formula & symmetry & case & experiment & theory & remark & computed band gap [eV] \\
\hline
BaSc$_{2}$HfO$_{6}$ & P4/mmm, no. 123 & - & - & r²SCAN & - & 1.89 \\
RuIrCu$_{3}$Al$_{5}$ & Cm, no. 8 & - & - & r²SCAN & - & 0.00 \\
monoclinic As$_{2}$Te$_{3}$ & - & +1.5% shear deformation between [001] and [010] & unstrained As2Te3 (C2/m): band gap 1.0 eV (298 K) & HSE06+D3(BJ) & - & 0.75 \\
GeSi7 & P-4m2 & - & - & r²SCAN & - & 0.73 \\
C$_{7}$H$_{7}$FO$_{4}$ & P-1, no. 2 & - & - & DD-PBE0 & - & 5.50 \\
V$_{2}$MoO$_{8}$ & C2, no. 5 & - & - & HSE & doubtful: a label or description may not fit the structure that was computed & 1.72 \\
RuBi4Br2 & I4/m & +1% biaxial strain in the (110) plane & - & rev-vdW-DF2 & doubtful: the cells may differ in a second way, such as a distortion that only some of them made, so their differences needn't come from the stated change & 0.46 \\
Co$_{7}$Pd & P-6m2, no. 187 & - & - & TM & - & 0.00 \\
Nb$_{3}$MoRu$_{2}$ & P4/mmm, no. 123 & ε_[001] = +0.75%, uniaxial & - & MS0 & - & 0.00 \\
NaMg$_{2}$InSe$_{4}$ & I-42m, no. 121 & - & - & r2SCANh & - & 3.16 \\
TiNi$_{4}$Au & F-43m, no. 216 & - & - & HSE & - & 0.00 \\
C$_{2}$H$_{4}$O$_{2}$SSe & Pc, no. 7 & - & - & rVV10 & - & 2.74 \\
LaBiS & P4/nmm & - & - & HSE & - & 0.00 \\
Sc2NaAgTe4 & Ima2 & - & - & HSE & - & 1.34 \\
Al$_{4}$P$_{3}$Bi & I-42m, no. 121 & at the lattice parameters of Ga$_{4}$P$_{3}$Bi & - & HSE & - & 1.37 \\
C$_{2}$H$_{6}$Br$_{5}$SeTa & Cmc2$_{1}$, no. 36 & +1.6% (100) biaxial strain & - & DD-r2SCANH & - & 4.10 \\
MoAu$_{5}$ & P-62m, no. 189 & - & - & HSE & - & 0.00 \\
Hg3SeTe2 & C2 & - & - & LC-ωPBE & - & 5.71 \\
C4Se6 & P21/c & at 4 GPa & - & PBE0 & - & 2.20 \\
SiS$_{2}$ & C222$_{1}$, no. 20 & - & - & AM05 & - & 2.67 \\
SnNbPt$_{2}$Se$_{8}$ & P2/m, no. 10 & - & - & rVV10 & - & 0.00 \\
SrMg$_{2}$NiF$_{8}$ & P2/m, no. 10 & spiral magnetic structure, 120° turn angle & - & HSE & - & 6.44 \\
Mg$_{2}$STe & I-42d, no. 122 & - & - & GW (G₀W₀@r2SCAN) & - & 4.18 \\
ZnGa2Se4 & Fd-3m & - & ZnGa2Se4 (phase not stated): band gap 2.2 eV (298 K, approximate; structure uncertain) & DFT-LDA & doubtful: the gap is so narrow that the bands may be crossed or inverted & 0.13 \\